{"formula": "Cl-covered Ge(110)", "case": "neutral Ga atom on Ge's site, 1.36 nm² cell", "xc": "r²SCAN+rVV10", "remark": "includes the strain of a crowded layer", "mean bond distance from Ga in the top atomic layer to neighbouring host atoms [angstrom]": 2.45, "mean Ga–host bond distance with Ga in the 2nd atomic layer [angstrom]": 2.44, "mean distance from Ga in the third atomic layer to its bonded host neighbours [angstrom]": 2.43, "d̄_Ga-host, fourth atomic layer [angstrom]": 2.43, "mean distance from gallium in the sixth atomic layer to its bonded host neighbours [angstrom]": 2.42, "mean Ga–host bond length in the top atomic layer, without that site's Cl [angstrom]": 2.38}